the gas-phase dissociative electron attachment e⁻ + Si(iPr)F3 → Si(iPr)F2⁻ + F
functional: ωB97M-V//ωB97X-D3(BJ)
remark: not checked against measurements
thermochemical threshold at 0 K: 5.25 eV

TiN (100), bare, WF6 adsorbed on a full inhibitor layer of acetic acid (bound by AcOH → C2H3O2* + ½ H2; 5.6 per nm²), surface cell area 1.78 nm²
functional: rev-vdW-DF2//r2SCAN+rVV10
remark: not checked against measurements; its electronic state is in doubt; the adsorbed precursor is ionized, so this holds only at about one per cell
molecular ΔE$_{ads}$ (negative for binding): -0.82 eV

GaAs, Ti dopant on a Ga site, lowest formation energy configuration for each q
functional: DFT (r2SCAN)
remark: one charge would lose its carrier to a band
(0/−) CTL above the VBM: 0.99 eV
pressure coefficient of ε(0/-1) − E$_{V}$: 8 meV/GPa
pressure dependence of the (0/-1) level depth below E$_{C}$, d(E$_{C}$ − E$_{T}$)/dP: 103 meV/GPa
experiment: GaAs (F-43m): defect level above the valence band 1.29 eV (for Ti, acceptor (-/0), substitutional on cation site)

two-atom system of uncharged Ca and Ga in free space, lowest state found, impact parameter b = 0, vs. E$_{cm}$
functional: scalar-relativistic MP2
remark: not checked against measurements
turning-point distance for a collision energy of 1 eV: 2.259 Å
turning-point distance for a collision energy of 3 eV: 1.987 Å
turning-point distance for a collision energy of 10 eV: 1.632 Å
turning-point distance for a collision energy of 30 eV: 1.305 Å
turning-point distance for a collision energy of 100 eV: 0.997 Å
turning-point distance for a collision energy of 300 eV: 0.737 Å

the aqueous cleavage of the Si-N bond of Si(NH2)2F-NHSiH3 (a cluster model of silicon nitride) by acid hydrolysis with H3O⁺, 2 further explicit waters, etchant at 1 mol/L, associative path
functional: LC-ωPBE-D3(BJ)/SMD//B3LYP-D4
remark: this method missed its lab check
Gibbs free energy change for forming the third intermediate (adduct) from the isolated reactants at 25 °C: -63.4 kJ/mol
free energy of TS4 (2 hydrogen transfers) relative to the isolated reactants at 25 °C: -44.5 kJ/mol
Gibbs free energy change from the separated reactants to the fourth intermediate (an adduct) at 25 °C: -111.8 kJ/mol
Gibbs free energy of the fifth transition state (Si–N bond cleavage) relative to the separated reactants at 25 °C: -88.6 kJ/mol
product-complex free energy at 25 °C, referenced to the free reactants: -120.5 kJ/mol

bare Ru(0001), reaction Mo(NtBu)2(NMe2)2 → C12H29MoN4* + H* (by C-H scission; Mo(NtBu)2(NMe2)2 = bis(tert-butylimido)bis(dimethylamido)molybdenum), 1.57 nm² cell
functional: rev-vdW-DF2//r2SCAN+rVV10
remark: r2SCAN+rVV10 missed its lab check on barriers
barrier height measured from the adsorbed state: 0.40 eV
E$_{TS}$ relative to the separated reactants: -2.98 eV

reaction CNH2* → NH2* + C* on hexagonal MoSi2(10-11)
functional: non-spin-polarized r2SCAN+rVV10//rev-vdW-DF2
remark: the same calculation in rev-vdW-DF2 missed its lab check; these minima needn't be the lowest
activation barrier of the forward step, referenced to the local minimum just before the saddle point: 1.326 eV
reverse barrier from the local minimum just after the transition state: 1.199 eV

GaCl3 adsorbed on hydroxylated wurtzite ZnO(0001), with 5.6 bridging OH per nm², coverage 0.92 per nm², reacted: split into GaCl2 (on O and Zn) and Cl (on Zn), 1 Ga-Cl bond opened
functional: r2SCAN+rVV10
remark: not checked against measurements; the slab has an unscreened polarization field; counts from the monomer, though the vapour can be largely dimers; other products may be lower
reactive chemisorption energy, gas-phase reference (negative = exothermic): -4.16 eV

Si, complex of B on a lattice site and interstitial Cr, charge +1, spin 2, about Cs symmetry, nucleus: Si with 4 Si at 2.35 to 2.45 Å and 1 Cr at 2.50 Å, 2.5 Å from the atom with the most spin
functional: PBEsol on HSE06 geometries
net spin within the atom's Voronoi cell: 0.118 electrons

amorphous In-Zn oxide (In:Zn = 1:1), O atom (bonded to 2 In and 2 Zn; 3.13 Å from the defect) at interstitial H (charge -1; as a hydroxyl; nearest metals Zn at 2.5 Å, Zn at 2.5 Å, Zn at 2.6 Å, In at 2.6 Å and In at 2.6 Å)
functional: DFT (r2SCAN)
remark: such values missed their lab check; a learned potential made the glass; metals trap two of the electrons, and in HSE06 such forms are almost never as stable as charge +1
¹⁷O quadrupolar coupling constant C_Q: -2.71 MHz
quadrupolar asymmetry: 0.76

corundum (Al$_{2}$O$_{3}$), Ca dopant on an Al site
functional: DD-RSH-CAM
remark: a lower state may be missing; a charge may not be stable; the carriers may be the host's own; the host's gap may be too wide; this method missed its lab check
(+/0) CTL above the VBM: 2.10 eV
(+/0) CTL below the CBM: 7.88 eV

second transition state in the aqueous cleavage of the Si-N bond of Si(OH)2-NH in the ring Si(OH)2NH(SiH2NH) (a cluster model of silicon nitride) by F⁻, 3 further explicit waters, etchant at 1 mol/L, associative path; at this point: Si-N breaks and 2 H transfers
functional: ωB97M-V/SMD//B3LYP-D4
Si-N Wiberg bond order (bond to the leaving group): 0.45
q$_{IAO}$(central Si): 1.84 e
intrinsic atomic orbital (IAO) charge of the departing nitrogen: -1.10 e

amorphous In-Ga-Zn oxide (In:Ga:Zn = 1:1:4), Ga atom (bonded to 4 O; 3.42 Å from the defect) at an O vacancy (charge +2; the missing O was bonded to 1 In, 1 Ga and 2 Zn; nearest metals Zn at 1.7 Å, Zn at 2.1 Å, Ga at 2.3 Å, In at 2.7 Å and Zn at 3.1 Å)
functional: LAK on r2SCAN geometries
remark: such values missed their lab check; a learned potential made the glass; the sign means little, as η is near 1
⁷¹Ga quadrupole coupling constant (C_Q): -18.2 MHz

CH3NH2 adsorbed on W(110)
functional: rev-vdW-DF2
remark: this method missed its lab check
E$_{ad}$ (negative = bound): -1.39 eV
formation energy relative to CH$_{4}$(g), NH$_{3}$(g) and H$_{2}$(g): -0.35 eV

zinc-blende AlP in F-43m, #216, Co dopant on an Al site, defect density 1e20 cm-3, -1 charge state, 3 unpaired spins, electron-phonon scattering not included
functional: PBEsol (partly with r2SCAN force constants) + T-matrix and Boltzmann transport
remark: the same calculation in r2SCAN missed its lab check on dopants that give free carriers; the defect's scattering is probably a little low; leaves out scattering by the defect's spin or reorientation
mean defect-induced phonon scattering rate at 1 THz: 0.079 ns⁻¹
mean defect-induced phonon scattering rate at 1.5 THz: 0.49 ns⁻¹
mean defect-induced phonon scattering rate at 2 THz: 2.0 ns⁻¹
mean defect-induced phonon scattering rate at 3 THz: 22 ns⁻¹
mean defect-induced phonon scattering rate at 4 THz: 42 ns⁻¹
mean defect-induced phonon scattering rate at 6 THz: 43 ns⁻¹

bixbyite Sc$_{2}$O$_{3}$, O monovacancy, lowest formation energy configuration for each q
functional: DD-r2SCAN
remark: not checked against measurements
lowest principal elastic dipole moment at charge 0 (positive sign: defect expands the lattice): -0.4 eV
second-largest principal component of the elastic dipole tensor for charge state 0 (positive if the defect expands the lattice): -0.1 eV
elastic dipole tensor, max. principal value (q = 0, > 0 for expansion): 1.0 eV

gaseous SiMe2(NHtBu), name: (tert-butylamido)dimethylsilicon
functional: ωB97M-V//ωB97X-D3(BJ)
root-mean-square (RMS) radius of the orbital from which the electron is removed in vertical ionization: 1.9 Å

clean (110) surface of molybdenum, reaction PhPO3H2 → C6H6O3P* + H* (by C-H scission; PhPO3H2 = phenylphosphonic acid), surface cell area 1.12 nm²
functional: RPBE//r2SCAN+rVV10
remark: r2SCAN+rVV10 missed its lab check on barriers
barrier height measured from the adsorbed state: 0.89 eV
E$_{TS}$ relative to the separated reactants: -0.54 eV

a-In–Ga–Zn–O with cation ratio In:Ga:Zn = 1:4:1, In atom (bonded to 6 O; 2.79 Å from the defect) at interstitial H (charge -1; as a hydroxyl; nearest metals Ga at 2.4 Å, Zn at 2.6 Å, In at 2.8 Å, In at 2.9 Å and Ga at 3.2 Å)
functional: DFT (r2SCAN)
remark: not checked against measurements; a learned potential made the glass; metals trap two of the electrons, and in HSE06 such forms are almost never as stable as charge +1; without the cell's charged background, about 0.2 eV higher per unit of positive charge; with the core hole its sign may differ
initial-state In 1s core-level shift (CLS) from the mean In binding energy in the defect-free film: 0.00 eV
initial-state indium 1s core-electron binding energy minus that of the same atom without the defect: 0.06 eV

zinc-blende SiGe, Ge monovacancy, atomically ordered alloy, nearly C_2v-symmetric defect with q = -3 and S = 1/2
functional: r2SCAN on HSE06 geometries
remark: a lower, rearranged state exists; the state is in doubt
net unpaired spin on all germanium atoms combined: 0.37 electrons
net unpaired spin on all silicon atoms combined: 0.63 electrons

WN in Pm-3m, Ni migration by the interstitial mechanism
functional: DFT (r2SCAN)
nickel Bader net charge in the minimum-energy state: 1.04 e
magnetic moment of the nickel atom in the minimum-energy configuration: 1.35 μB
ΔV$_{rel}$ (ground state): 6.7 Å3
shortest Ni–N interatomic distance in the most stable configuration: 2.05 Å

wurtzite AlN containing 8.33 at.% lanthanum relative to total cations, (0001) epitaxial film, biaxial strain of -2%, alloy modelled by one Al$_{44}$La$_{4}$N$_{48}$ SQS, spatially uniform P reversal passing through hexagonal BN-like layers
functional: DFT (r2SCAN)
remark: the same calculation in r2SCAN+rVV10 missed its lab check; real films switch at far lower fields
intrinsic coercive field from max. dE/dP along the path, forward switching: 51.6 MV/cm
intrinsic coercive field for backward switching, from the steepest slope of the energy path: 49.4 MV/cm

free-standing (001) slab of tetragonal (P42/nmc) ZrO$_{2}$ with 2 cation layers, indices in the a, b, c = 3.6, 3.6, 5.2 Å setting, adsorbate-free
functional: r2SCAN+rVV10
remark: not checked against measurements; the k-mesh can miss a band edge
ionization energy averaged over both surfaces: 7.62 eV
χ (mean of both faces): 3.44 eV
calculated band gap (counting any surface states): 4.18 eV

α-cristobalite SiO2(101) with 4.9 single silanols per nm², C atom (in C9H16HfN2; bonded to 3 H and N; one of 3 alike) of the adsorbed product of the step O-Hf(C5H5)(NMe2)2* + H → O-Hf(C5H5)(NMe2)(NMeCH2)* + H2 (earlier: HfCp(NMe2)3 binds at O-H and loses NMe2 as HNMe2), coverage 0.61 per nm²
functional: r2SCAN ΔSCF on r2SCAN+rVV10 geometries
remark: its lab check passed, but had no case like this; the product may have lower forms
C 1s XPS binding energy referred to the vacuum level of the surface before adsorption and calibrated to a single measured peak: 291.11 eV